r2SCAN predicts that MgAcON [Pca21] has an average Bader charge of Mg of 1.71 e, an average Bader charge of Ac of 1.99 e, an average Bader charge of O of -1.67 e and an average Bader charge of N of -2.02 e. r²SCAN+rVV10 predicts that GaSr3P3 [Pnma] has an average Bader charge of Sr of 1.42 e, an average Bader charge of Ga of 0.66 e and an average Bader charge of P of -1.64 e. r²SCAN+U gives Sr2MnSi2O7 [P-421m] an average Bader charge of Sr of 1.67 e, an average Bader charge of Mn of 1.51 e, an average Bader charge of Si of 3.30 e and an average Bader charge of O of -1.64 e. r2SCAN predicts that BiGa2Sr6 [Immm] has an average Bader charge of Sr of 1.12 e, an average Bader charge of Ga of -2.01 e and an average Bader charge of Bi of -2.14 e. r²SCAN+rVV10 gives K2SrUSe4 [P2/m] an average Bader charge of K of 0.80 e, an average Bader charge of Sr of 1.49 e, an average Bader charge of U of 2.01 e and an average Bader charge of Se of -1.28 e. r2SCAN predicts that Ag2Ca3Ba2 [C2/m] has an average Bader charge of Ba of 0.83 e, an average Bader charge of Ca of 0.84 e and an average Bader charge of Ag of -2.09 e. r2SCAN predicts that ScSn2 [Cmmm] has an average Bader charge of Sc of 1.44 e and an average Bader charge of Sn of -0.72 e. r2SCAN predicts that Zr11Sc [P6/mmm] has an average Bader charge of Sc of 1.28 e and an average Bader charge of Zr of -0.12 e. r2SCAN predicts that In2Rh3Sb [Cmcm] has an average Bader charge of Rh of -0.63 e, an average Bader charge of In of 0.66 e and an average Bader charge of Sb of 0.56 e. r²SCAN+rVV10 gives PdSr2Br [P21/m] an average Bader charge of Sr of 1.32 e, an average Bader charge of Pd of -1.73 e and an average Bader charge of Br of -0.92 e. r2SCAN predicts that GaCaSr [C2/m] has an average Bader charge of Sr of 1.09 e, an average Bader charge of Ca of 1.09 e and an average Bader charge of Ga of -2.18 e. r²SCAN+rVV10 gives DyPbTlBr6 [P-31c] an average Bader charge of Tl of 0.73 e, an average Bader charge of Pb of 1.22 e, an average Bader charge of Dy of 2.03 e and an average Bader charge of Br of -0.66 e. r2SCAN predicts that V4TiSi3 [I4/mcm] has an average Bader charge of Ti of 0.97 e, an average Bader charge of V of 0.75 e and an average Bader charge of Si of -1.32 e. r2SCAN gives Pt3PdRh4 [C2/m] an average Bader charge of Rh of 0.16 e, an average Bader charge of Pd of 0.01 e and an average Bader charge of Pt of -0.21 e. r2SCAN predicts that Au2Pt7Y3 [R-3m] has an average Bader charge of Y of 1.85 e, an average Bader charge of Pt of -0.67 e and an average Bader charge of Au of -0.44 e. r2SCAN predicts that AlZn2Au2 [Cmc21] has an average Bader charge of Au of -1.36 e, an average Bader charge of Zn of 0.42 e and an average Bader charge of Al of 1.87 e. r²SCAN+U predicts that VNa4O4 [P-1] has an average Bader charge of Na of 0.86 e, an average Bader charge of V of 2.03 e and an average Bader charge of O of -1.37 e. r²SCAN+rVV10 predicts that EuIBr [Pnma] has an average Bader charge of Eu of 1.52 e, an average Bader charge of I of -0.74 e and an average Bader charge of Br of -0.78 e. r2SCAN predicts that TaTi3C4 [Pm-3m] has an average Bader charge of Ti of 1.79 e, an average Bader charge of Ta of 2.10 e and an average Bader charge of C of -1.86 e. r2SCAN predicts that Ir2CoFeTa2Mg2 [P-4m2] has an average Bader charge of Mg of 1.60 e, an average Bader charge of Ta of 1.23 e, an average Bader charge of Fe of -0.47 e, an average Bader charge of Co of -0.58 e and an average Bader charge of Ir of -2.30 e. r2SCAN predicts that Ti3MoZn2 [P4/mmm] has an average Bader charge of Ti of 1.11 e, an average Bader charge of Mo of -1.25 e and an average Bader charge of Zn of -1.04 e. r2SCAN predicts that V3NiS6 [P-1] has an average Bader charge of Ni of 0.81 e, an average Bader charge of V of 1.55 e and an average Bader charge of S of -0.91 e. r2SCAN gives Al2Ba5Ge7 [C2/m] an average Bader charge of Ba of 1.22 e, an average Bader charge of Al of 1.20 e and an average Bader charge of Ge of -1.21 e. r²SCAN+rVV10 predicts that Cs3PaSn2S6 [C2/m] has an average Bader charge of Cs of 0.79 e, an average Bader charge of Pa of 2.31 e, an average Bader charge of Sn of 1.10 e and an average Bader charge of S of -1.15 e. r²SCAN+rVV10 predicts that ZrBaAs2 [R-3m] has an average Bader charge of Ba of 1.25 e, an average Bader charge of Zr of 1.82 e and an average Bader charge of As of -1.54 e. r2SCAN gives D022-TiGa3 [I4/mmm] an average Bader charge of Ti of 1.19 e and an average Bader charge of Ga of -0.40 e. r2SCAN gives GaFeLa [C2/m] an average Bader charge of La of 1.24 e, an average Bader charge of Fe of -0.49 e and an average Bader charge of Ga of -0.75 e. r2SCAN predicts that Pt5PdFe4 [P4/mmm] has an average Bader charge of Fe of 0.80 e, an average Bader charge of Pd of 0.07 e and an average Bader charge of Pt of -0.65 e. r2SCAN gives ordered W0.5Mo0.5 [P4/nmm] an average Bader charge of W of -0.11 e and an average Bader charge of Mo of 0.11 e. r2SCAN gives ordered Sr0.5Ca0.5H2 [Pnma] an average Bader charge of Sr of 1.48 e, an average Bader charge of Ca of 1.48 e and an average Bader charge of H of -0.74 e. r2SCAN gives MoDyC2 [Pnma] an average Bader charge of Dy of 1.73 e, an average Bader charge of Mo of 1.42 e and an average Bader charge of C of -1.58 e. r²SCAN+rVV10 gives mitrofanovite Pt3Te4 an average Bader charge of Pt of -0.40 e and an average Bader charge of Te of 0.30 e.